Simulation summary

BaPtGa2 (space group Cmcm, No. 63) / r2SCAN / CIE L*: 77 / CIELAB a* (+ red, − green): -2 / CIELAB b*: 15 / metric chroma C*ab: 16
Fr2NiBr5 (space group I4mm, No. 107) / r2SCAN+U+rVV10 / ΔE_hull: 106 meV per atom / volumetric mass density: 5.00 g/cc / ΔEf with SOC: -1.188 eV atom⁻¹
LiSr2Be(B2O5)(BO3) (space group P2_1/c, No. 14) / r2SCAN shifted to the HSE06 gap / long-wavelength refractive index: 1.62 / high-frequency dielectric constant: 2.64 / optical constant n at 589 nm: 1.64 / zero-frequency electronic birefringence Δn(0): 0.035 / optical anisotropy Δn (589 nm): 0.037 / Abbe number (νd): 72
ScMg6Zr (space group P4/mmm) / r2SCAN (remark: metallic, and in good metals electrons carry most of the heat) / Pugh's ratio B/G: 1.73 / longitudinal sound velocity vL: 5.84 km/s / shear sound velocity: 3.33 km/s / average sound velocity: 3.71 km/s / Debye temperature TD: 391 K / lower limit of lattice thermal conductivity: 0.87 W/mK
CsNiInF6 (space group Imma, No. 74) / r2SCAN+U / closest Ni–F contact distance: 1.96 angstrom / closest In–F contact distance: 2.06 angstrom / closest Cs–F contact distance: 3.05 angstrom
Ta4C3 (space group R3m) / r2SCAN / N_5d(EF) of Ta in states/(eV·Ta atom): 0.27 / N_2p(EF) of C in states/(eV·C atom): 0.065
EuReO4 (space group Cmcm, No. 63) / r2SCAN / europium 5d occupation number per atom: 0.9 / DOS-weighted average of E − EF over occupied Eu 5d states: -4.93 eV / europium 4f occupation number per atom: 6.6 / DOS-weighted average of E − EF over occupied Eu 4f states: -0.82 eV / rhenium 5d occupation number per atom: 4.3 / DOS-weighted average of E − EF over occupied Re 5d states: -5.63 eV
Li2USn3Se6 (space group C2/m, No. 12) / r2SCAN+rVV10 shifted to the HSE06 gap / calculated energy difference ΔE (absorption onset minus band gap): 0.28 eV / lowest photon energy with direct absorption coefficient α_dir ≥ 10 μm⁻¹: 2.28 eV / α_dir(589 nm): 1.9 per μm / theoretical maximum power conversion efficiency of a 0.5 μm thick solar cell from direct absorption: 23.5 %
Y2SiB3 (space group Fmmm, No. 69) / r2SCAN / ⟨V_Bader⟩(Y): 14.3 Å3 / ⟨V_Bader⟩(Si): 15.9 Å3 / ⟨V_Bader⟩(B): 12.5 Å3
La2AgSn2 (space group C2/m, No. 12), 119Sn Mössbauer resonance / r2SCAN / average Mössbauer isomer shift (IS) referenced to CaSnO3 or SnO2: 1.86 mm/s
Ba2Cu3VS6 (space group C2/c, No. 15) / r2SCAN / stiffness coefficient c11: 70.1 GPa / stiffness coefficient c12: 33.1 GPa / stiffness coefficient c13: 33.2 GPa / stiffness coefficient c22: 66.6 GPa / stiffness coefficient c23: 31.4 GPa / stiffness coefficient c33: 65.4 GPa
Sr2Pd5P2 (space group P4/mmm) / r2SCAN / DOS at EF: 0.36 per eV per atom
SrLa2AlN (space group P4/mmm) / r2SCAN+rVV10 / calculated band-gap energy: 0.00 eV
La2Ni2Ag3 (space group C2/m, No. 12) / r2SCAN / electric field gradient Vzz at La: 4.49 ×10²¹ V/m² / La-site field-gradient asymmetry parameter: 0.31 / La quadrupolar coupling constant CQ (absolute value): 22.3 MHz / highest-frequency La NQR line: 4.74 MHz / electric field gradient Vzz at Ni: 6.10 ×10²¹ V/m² / Ni-site field-gradient asymmetry parameter: 0.40
LiAgYCl5 (space group C2/c, No. 15) / r2SCAN+rVV10 / m*_DOS (electrons): 0.96 m₀ / electron effective density of states (Nc) at 300 K: 2.4e+19 per cm³ / ΔE to next CB: 0.23 eV / hole effective mass: 4.4 m₀ / density-of-states mass md* for holes: 5.9 m₀ / effective density of states for holes at T = 300 K: 3.6e+20 per cm³
Zr5Al2C3 (space group R-3m, No. 166) / r2SCAN / DOS at EF: 0.26 per eV per atom
Y10PtIn3 (space group P6_3/mmc, No. 194) / r2SCAN / μ0M: 0.065 T / spin polarization at the Fermi level: 1 %
Fr2NaGaF6 (space group R-3m) / r2SCAN / electron effective mass in the ab plane: 0.43 m₀ / electron effective mass along c: 0.42 m₀
In5S5Cl (space group P21/m) / r2SCAN shifted to the HSE06 gap / long-wavelength refractive index: 2.63 / high-frequency dielectric constant: 6.93 / optical constant n at 589 nm: 2.91 / zero-frequency electronic birefringence Δn(0): 0.106 / optical anisotropy Δn (589 nm): 0.245 / lowest photon energy with direct absorption coefficient α_dir ≥ 1 μm⁻¹: 2.07 eV
MgGe(BO3)2 (space group R-3) / r2SCAN / electron effective mass in the ab plane: 0.77 m₀ / electron effective mass along c: 5.0 m₀
BaRuRhGe2 (space group I-4m2, No. 119) / r2SCAN / DOS at EF: 0.37 per eV per atom
Tl2Y2PaSe6 (space group C2/m, No. 12) / r2SCAN+rVV10 / electric field gradient Vzz at Tl: -6.03 ×10²¹ V/m² / Tl-site field-gradient asymmetry parameter: 0.08 / electric field gradient Vzz at Y: 1.33 ×10²¹ V/m² / Y-site field-gradient asymmetry parameter: 0.30
PaCo3P (space group I4mm, No. 107) / r2SCAN / bare plasma frequency ωpl: 2.29 eV / rms electron group velocity at EF: 2.29 ×10⁵ m/s / resistivity–mean free path product (ρλ): 22.1 ×10⁻¹⁶ Ω m² / minimum unscreened plasma frequency: 1.33 eV / maximum Drude plasma frequency: 2.65 eV / ρ × λ (best axis): 16.6 ×10⁻¹⁶ Ω m²
Hf6PtSn2 (space group P-62m) / r2SCAN / shear modulus of elasticity: 63.9 GPa / Young's modulus: 165 GPa / transverse contraction ratio: 0.29 / volumetric mass density: 13 g/cc / bulk modulus under hydrostatic loading: 132 GPa / universal anisotropy index A^U: 0.72